DFT results

When magnesium indium selenide (MgIn2Se4) (I-4, #82) is calculated with mBEEF (remark: doubtful: it includes the strain energy of another functional's geometry), the ΔE (vs. R-3m phase) is -10.35 meV per atom.

When Zr2TiSn2Se10 (P3m1, #156) (-0.8% axial strain in the [1-100] direction) is calculated with r²SCAN+D3(BJ), the E(ε) − E(0) is 0.597 meV per atom and the axial stress under uniaxial loading (tensile positive) is -0.887 GPa.

We ran DFT-LDA on FeV2S4 (C2/m, #12) and found that its average DOS within approximately ±0.2 eV of the Fermi level is 0.747 states/eV per atom, its spin polarization near EF is -19.35 % and its max. atomic spin moment ms is 0.429 Bohr magnetons.

We ran r²SCAN on LaTaN2O (Fmmm, #69) (under biaxial strain of +0.5% in the (100) plane) and found that its E(ε) − E(0) is 0.942 meV per atom and its mean in-plane normal stress in the tension-positive convention is 2.542 GPa.